Simulation summary

Formula; Symmetry; Theory; DOS at the Fermi level (SOC included) [per eV per atom]
orthorhombic Au10Ga2Sr; Fmmm; DFT-r2SCAN; 0.27
Pd3AuO6; Cmmm; DFT-r2SCAN; 0.26